Calculated properties

Formula & Symmetry & System & Theory & Remark & Result \\
\hline
orthorhombic TiSi$_{2}$ (titanium disilicide) & Fddd & random distribution of interstitial hydrogen, concentration of 6.2 per 100 host sites, no thermal vibrations, isotropic average & PBEsol + Kubo-Greenwood & not checked against measurements; the extrapolation to zero broadening is over 20% unsure; may be somewhat high, as the method gives the perfect crystal a resistivity too & residual resistivity ρ$_{0}$ 8.3 μΩ-cm; residual resistivity per unit defect concentration 1.3 μΩ cm per % of sites \\
methylated amorphous SiO2 (a model of SiOCH), with 2.8 Si-CH3 and 1.4 OH per nm² & - & reaction O-H* + RuCpEt(CO)2 → O-RuEt(CO)2* + CpH (RuCpEt(CO)2 = dicarbonyl(cyclopentadienyl)(ethyl)ruthenium), 1.45 nm² cell, gas at 10 Pa & transition-state theory on optB88-vdW//r2SCAN+rVV10 & r2SCAN+rVV10 missed its lab check on sticking probabilities; one patch of a glass that a learned potential made; the slab may have a lower form & Arrhenius activation energy of the reaction from the adsorbed state at 250 °C 1.12 eV; log10 k$_{fwd}$ (k$_{fwd}$ in s⁻¹, adsorbed reactant) at 250 °C 2.0; decadic logarithm of the reverse reaction rate constant, k in s⁻¹, at 250 °C 9.7; log10 of the probability of reaction per gas-surface collision at 250 °C -9.4 \\
SiCl2 adsorbed on hydroxylated monoclinic HfO2(-111), with 2.3 terminal OH and 2.3 bridging OH per nm² & - & coverage 0.76 per nm², intact & r2SCAN+rVV10 & at best metastable, as a reacted form is lower in r2SCAN+rVV10 & substrate deformation energy E$_{def}$,sub 0.94 eV; energy cost of distorting the adsorbate from its free geometry to its adsorbed geometry 0.54 eV; interaction energy of the strained adsorbate and surface in the distortion/interaction analysis -3.21 eV; E$_{c}$^nl contribution to E$_{ads}$ -0.30 eV; change in zero-point energy upon adsorption 0.04 eV; highest harmonic vibrational frequency of the adsorbate 591 1/cm \\
Pt(MeCp)Me3 adsorbed on bare Si(100), with buckled dimers (p(2×2)) & - & coverage 0.85 per nm², intact & rev-vdW-DF2//r2SCAN+rVV10 & the same calculation in r2SCAN+rVV10 missed its lab check; partly dissociated, with a bond stretched by over 18%; at best metastable, as a reacted form is lower in r2SCAN+rVV10 & adsorption energy, negative when adsorption is favourable -1.61 eV \\
substitutional Sn at a site 3.8 Å below the Ir(100) surface & - & - & r2SCAN+rVV10 on rescaled rev-vdW-DF2 geometries & the same calculation in rev-vdW-DF2 missed its lab check on pure metals; the real surface reconstructs, unlike this one & E$_{f}$(Sn_Ir) with μ_Sn from solid α-Sn and μ_Ir from solid Ir 0.53 eV \\
substitutional aluminum on an nickel site in a-Ni$_{55}$W$_{45}$ & - & averaged over sites & RPBE on r2SCAN geometries & not checked against measurements; a learned potential made the glass; only 1 site gave a value; sites were chosen for an easy hop of the host's atom & energy barrier for hopping into an adjacent Ni vacancy 0.06 eV \\
bare a-InGaZnO$_{4}$ & - & surface Zn atom (bonded to H and 3 O; 1.4 Å below the adsorbate-free surface's top heavy atom) beside reacted SiH3(NiPr2) (split into C6H16NSi (on Ga and O) and H (on Zn)), θ = 0.86 nm⁻² & r2SCAN+rVV10 & one small patch, and a learned potential made the glass; other products may be lower & internuclear distance of the zinc-hydrogen bond 1.55 Å; shortest Zn–O bond length 1.93 Å; longest Zn–O bond length 2.21 Å \\
indium zinc oxide (amorphous, 1 In per 1 Zn) & - & In atom (bonded to 5 O; to 4 O without the defect; 3.92 Å from the defect) at an O vacancy (charge 0; the missing O was bonded to 2 In and 1 Zn; nearest metals In at 1.7 Å, Zn at 2.0 Å, In at 2.2 Å, In at 3.1 Å and Zn at 3.8 Å) & LAK on r2SCAN geometries & such values missed their lab check, which had only other elements; a learned potential made the glass & ¹¹⁵In quadrupolar coupling constant C_Q -223 MHz \\